First-principles data

crystal  symmetry  system  functional  remark  result
indium(III) phosphide  F4̄3m  interstitial Li at the P core of the Lomer edge dislocation, Burgers vector 1/2⟨110⟩, line along ⟨110⟩, glide plane (001), core structure: 5/7 ring, one defect per 16.7 Å of line  HSE06 on r²SCAN geometries  the same calculation in r2SCAN missed its lab check in Si; may be much too strong, as the cell's other dislocations add to the shear; includes the potential of a charged line, which depends on the cell; the crystal between the cell's cores is strongly sheared  dislocation binding energy for a Fermi level 0.44 eV above the valence band maximum, positive if attractive -0.02 eV; dislocation binding energy for a Fermi level 0.91 eV above the valence band maximum, positive if attractive -0.02 eV
Si  Fd-3m  interstitial Pt at the Frank partial of interstitial type, Burgers vector 1/3⟨111⟩, line along ⟨110⟩, fault plane (111), core structure: 5/7 ring, with every atom fourfold, one defect per 15.4 Å of line  dielectric-dependent r²SCAN hybrid on r²SCAN geometries  the same calculation in r2SCAN missed its lab check  dislocation binding energy of the defect with charge 0, positive if attractive 1.90 eV
gallium antimonide  F4̄3m  interstitial O at the Sb core of the 90° Shockley partial, Burgers vector 1/6⟨112⟩, line along ⟨110⟩, glide plane (111), core structure: glide set, with the double-period reconstruction, one defect per 17.3 Å of line  DFT-r2SCAN  this method missed its lab check in Si  dislocation binding energy of the defect with charge 0, positive if attractive 0.70 eV
gallium(III) arsenide  F4̄3m  Cd on Ga's site at the Ga core of the 30° Shockley partial, Burgers vector 1/6⟨112⟩, line along ⟨110⟩, glide plane (111), core structure: glide set, with its core atoms paired along the line, one defect per 16.0 Å of line  HSE06 on r²SCAN geometries  the same calculation in r2SCAN missed its lab check in Si; includes the potential of a charged line, which depends on the cell  dislocation binding energy for a Fermi level 0.42 eV above the valence band maximum, positive if attractive 0.91 eV; dislocation binding energy for a Fermi level 1.27 eV above the valence band maximum, positive if attractive 0.22 eV
silicon carbide  P6₃mc  interstitial C at the Si core of the Frank partial of vacancy type, 4H polytype, b = 1/4[0001], line direction ⟨11-20⟩, fault plane (0001), lowest-energy core found, one defect every 12.3 Å along the line  HSE06 on r²SCAN geometries  the same calculation in r2SCAN missed its lab check in Si; may include the metastable core's own relaxation  dislocation binding energy for a Fermi level 0.59 eV above the valence band maximum, positive if attractive 5.41 eV; dislocation binding energy for a Fermi level 2.27 eV above the valence band maximum, positive if attractive 6.02 eV